First-principles data

Si(100)-p(2×2) (clean, buckled dimers), band of the Si-N stretch of N bonded to two C and Si (mixed with the symmetric N-C stretch of CH3 bonded to N; one mode per cell) at the reacting site after the step SiMe3(NMe2) → SiMe3* + NMe2*, simulation cell of 1.2 nm²
functional: r2SCAN+rVV10
remark: the product may have lower forms
mean internuclear distance r of the bonds taking part in the stretch: 1.728 Å
k∥ (Cartesian, interatomic, along the bond): 20.5 eV/Å²
fraction of the band's vibrational character from the assigned motion: 60 %

amorphous SiO2 surface with 4.1 OH groups per nm², band of the Si-O stretch of OH bonded to Si (mixed with the bend of OH bonded to Si; Si-O stretch of O bonded to Hf and Si; the higher in wavenumber of 2 such; 2 modes per cell) at the reacting site before the step O-H* + (O)2Hf(C5H5)(NMe2)* → (O)3Hf(C5H5)* + HNMe2 (earlier: HfCp(NMe2)3 binds at O-H and loses NMe2 as HNMe2, then the grafted group loses NMe2 as HNMe2 to another O-H), simulation cell of 1.5 nm²
functional: PBEsol
remark: one small patch, and a learned potential made the glass
mean internuclear distance r of the bonds taking part in the stretch: 1.610 Å

OH-covered monoclinic HfO2(-111) (2.3 terminal OH nm⁻², 2.3 bridging OH nm⁻²), band of the O-H stretch of hydrogen-bonded OH bonded to two Hf (the 2nd highest in wavenumber of 3 such; one mode per cell) at the reacting site after the step O-H* + TaCl5 → O-TaCl4* + HCl, simulation cell of 1.3 nm²
functional: rev-vdW-DF2
remark: the product may have lower forms
mean internuclear distance r of the bonds taking part in the stretch: 1.001 Å

Mo(110) (clean), band of the antisymmetric Si-C stretch of CH3 bonded to Mo and Si (one mode per cell) at the reacting site before the step Cl* + SiMe3* → SiMe3Cl (earlier: SiMe3Cl dissociates at its bond to Cl), simulation cell of 1.1 nm²
functional: rev-vdW-DF2
mean internuclear distance r of the bonds taking part in the stretch: 1.927 Å